tungsten impurity at the Σ5 (310)[001] symmetric tilt boundary in fcc rhodium, substitutional at Rh site, 1.09 solute atoms/nm² | r2SCAN meta-GGA | min. W-Rh interatomic distance, d<sub>min</sub> 2.61 Å | net atomic charge of the W solute from Bader analysis 1.21 e | expansion normal to the boundary relative to the clean boundary 0.01 Å